{"compound": "cubic AlCo", "space_group": "No. 221", "system": "shear plane (112), shear direction [-1-11], remaining stresses zero", "method": "PBEsol", "remark": "the same calculation in r2SCAN missed its lab check", "theoretical shear strength at the first true-stress peak [GPa]": 12.5}
{"compound": "trigonal ZrS2", "space_group": "No. 164", "system": "1T, (0001)[-1100] shear deformation, relaxed-stress conditions for all other components", "method": "rev-vdW-DF2", "remark": "the same calculation in r2SCAN+rVV10 missed its lab check; the indices depend on the axes' setting, which may be turned 180° about c from the usual one", "theoretical shear strength at the first true-stress peak [GPa]": 0.90}
{"compound": "hexagonal WS2", "space_group": "No. 194", "system": "2H polytype, pure shear stress on the (0001) plane in the [2-1-10] direction", "method": "r2SCAN+rVV10", "remark": "this method missed its lab check", "theoretical shear strength at the first true-stress peak [GPa]": 0.68, "ideal-strength-to-shear-modulus ratio": 0.041}
{"compound": "trigonal HfS2", "space_group": "No. 164", "system": "1T, (0001)[-1100] shear deformation, relaxed-stress conditions for all other components", "method": "rev-vdW-DF2", "remark": "the same calculation in r2SCAN+rVV10 missed its lab check; the indices depend on the axes' setting, which may be turned 180° about c from the usual one", "theoretical shear strength at the first true-stress peak [GPa]": 0.91}
{"compound": "hexagonal Hf", "space_group": "No. 194", "system": "shear plane (0001), shear direction [2-1-10], remaining stresses zero", "method": "PBEsol", "remark": "the same calculation in r2SCAN missed its lab check", "theoretical shear strength at the first true-stress peak [GPa]": 5.60}
{"compound": "cubic Al2Pt", "space_group": "No. 225", "system": "fluorite-type structure, at 4 GPa hydrostatic pressure, shear on (001) along [110] with other stresses relaxed, stress and strain relative to the pressurized state", "method": "r2SCAN", "remark": "not checked against measurements; in r2SCAN an instability sets in before the peak; the crystal gives way abruptly", "theoretical shear strength at the first true-stress peak [GPa]": 12.3, "engineering shear strain γ_m corresponding to the stress maximum [%]": 35}
{"compound": "hexagonal Ru", "space_group": "No. 194", "system": "shear plane (0001), shear direction [2-1-10], remaining stresses zero", "method": "r2SCAN", "remark": "this method missed its lab check; in r2SCAN an instability sets in before the peak", "theoretical shear strength at the first true-stress peak [GPa]": 19.7, "ideal-strength-to-shear-modulus ratio": 0.099}
{"compound": "HfN", "space_group": "Fm-3m", "system": "in shear on (110) along [1-10], other stresses relaxed", "method": "RPBE", "remark": "the same calculation in r2SCAN missed its lab check; in r2SCAN an instability sets in before the peak", "theoretical shear strength at the first true-stress peak [GPa]": 22.2}
{"compound": "cubic NbN", "space_group": "No. 225", "system": "shear plane (110), shear direction [001], remaining stresses zero", "method": "PBEsol", "remark": "the same calculation in r2SCAN missed its lab check; in r2SCAN the structure is unstable, or nearly so, even before it's strained; another distortion may set in much earlier; the structure may change to another form before the highest stress; earlier instabilities weren't tested", "theoretical shear strength at the first true-stress peak [GPa]": 61.5}
{"compound": "Si2N2O", "space_group": "Cmc21", "system": "sinoite structure, axes c < b < a, in shear on (001) along [010], other stresses relaxed", "method": "RPBE", "remark": "the same calculation in r2SCAN missed its lab check", "theoretical shear strength at the first true-stress peak [GPa]": 21.4}
{"compound": "CuAl2", "space_group": "I4/mcm", "system": "C16 structure, in shear on (011) along [11-1], other stresses relaxed", "method": "r2SCAN", "remark": "this method missed its lab check", "theoretical shear strength at the first true-stress peak [GPa]": 8.81, "ideal-strength-to-shear-modulus ratio": 0.157}